## CuZn on AlN(0001)
r2SCAN with HSE06 band edges results
remark: this method failed its lab check
Schottky barrier to the conduction band: 2.21 eV
Schottky barrier to the valence band: 3.40 eV

## rock-salt NdS (100) contact on tetragonal HgCdTe2 (001) [zincblende (100)]
r2SCAN+rVV10 with HSE06 band edges results
remark: this method failed a lab check: a barrier's change between two metals on one substrate; 4f levels left out
Schottky barrier to the conduction band: -0.43 eV
Schottky barrier to the valence band: 0.86 eV

## Ta (110) on rock salt-structured NaCl (001)
r2SCAN+rVV10 with HSE06 band edges results
Schottky barrier to the conduction band: 2.09 eV

## fcc Co (110) contact on hexagonal SrAs (10-10)
r2SCAN+rVV10 with HSE06 band edges results
remark: this method failed a lab check: a barrier's change between two metals on one substrate
Schottky barrier to the conduction band: -0.12 eV
Schottky barrier to the valence band: 0.69 eV

## D03 Fe3Al (110) contact on orthorhombic BaPdS2 (110)
r2SCAN+rVV10 with HSE06 band edges results
remark: this method failed a lab check: a barrier's change between two metals on one substrate
Schottky barrier to the conduction band: 0.04 eV
Schottky barrier to the valence band: 1.16 eV

## ZnO (0001) with a V3Ge overlayer
r2SCAN with HSE06 band edges results
remark: this method failed its lab check
Schottky barrier to the conduction band: 0.00 eV
Schottky barrier to the valence band: 2.50 eV

## cubic SrHg (110) contact on orthorhombic InOF (100)
r2SCAN+rVV10 with HSE06 band edges results
remark: this method failed a lab check: a barrier's change between two metals on one substrate
Schottky barrier to the conduction band: -0.65 eV
Schottky barrier to the valence band: 3.79 eV

## C15 YRh2 (100) contact on orthorhombic LiC (011)
r2SCAN+rVV10 with HSE06 band edges results
remark: this method failed a lab check: a barrier's change between two metals on one substrate
Schottky barrier to the conduction band: 1.20 eV
Schottky barrier to the valence band: 3.44 eV

## cubic ScAl3 (100) contact on SiC (110) (F-43m)
r2SCAN+rVV10 with HSE06 band edges results
remark: this method failed a lab check: a barrier's change between two metals on one substrate
Schottky barrier to the conduction band: 0.51 eV
Schottky barrier to the valence band: 1.72 eV

## P63/mmc Co(0001) on P42/nmc HfO2(101)
r2SCAN+rVV10 with HSE06 band edges results
remark: this method failed a lab check: a barrier's change between two metals on one substrate
Schottky barrier to the conduction band: 2.63 eV
Schottky barrier to the valence band: 3.68 eV

## PtTe2 contact to ML GaSe
r2SCAN+rVV10 with HSE06 band edges results
remark: this method failed a lab check: a barrier's change between two contacts, against spectra
Schottky barrier to the conduction band: 0.998 eV
Schottky barrier to the valence band: 1.99 eV

## Pt (100) contact to ML WSSe (S side down)
r2SCAN+rVV10 with HSE06 band edges results
remark: this method failed a lab check: a barrier's change between two contacts, against spectra
Schottky barrier to the conduction band: 0.889 eV
Schottky barrier to the valence band: 1.041 eV

## Zn (0001) on TiO2-terminated cubic perovskite-structured SrTiO3 (001)
r2SCAN+rVV10 with HSE06 band edges results
Schottky barrier to the conduction band: 0.25 eV

## hexagonal Co (0001) contact on cubic GaSb (110)
r2SCAN+rVV10 with HSE06 band edges results
remark: this method failed a lab check: a barrier's change between two metals on one substrate
Schottky barrier to the conduction band: 0.40 eV
Schottky barrier to the valence band: 0.22 eV

## Ru (0001) on ZrO2 (001) (baddeleyite type)
r2SCAN+rVV10 with HSE06 band edges results
Schottky barrier to the conduction band: 1.55 eV

## 4H-SiC–amorphous La0.8Ga0.2O1.5 interface
r2SCAN with hybrid band edges results
remark: a learned potential made the glass; this method failed a lab check: barrier for electrons
electron barrier height: 0.158 eV